First-principles data

According to ωB97X-D3(BJ), gaseous TeCl(NEt2)⁻ (doublet, anion of: chloro(diethylamido)tellurium) has a Te–Cl distance of 2.791 Å, a Te–N distance of 2.078 Å and an angle subtended at Te by Cl and N of 161 °.